DFT results

## the reaction Ru(C2H5)Cp(CO)2* → Ru(cyclo[CCHCHCHCH])(C2H5)(CO)2* + H* on Ru(0001) precovered with 5.0 C2H5 per nm², 1.59 nm² cell
rev-vdW-DF2 results
remark: this method missed its lab check on clean surfaces' barriers; the layer rearranges into a higher form than its reference, and a lower one may exist; the search may have missed a lower arrangement of the layer
transition-state energy relative to the adsorbed reactant: 0.47 eV
transition-state energy referenced to the vapour-phase reactant: -0.67 eV

## elementary step Mo(CO)* + * → Mo* + CO* on Mo(111)
rev-vdW-DF2 results
remark: this method missed its lab check
transition-state energy relative to the adsorbed reactant: 0.13 eV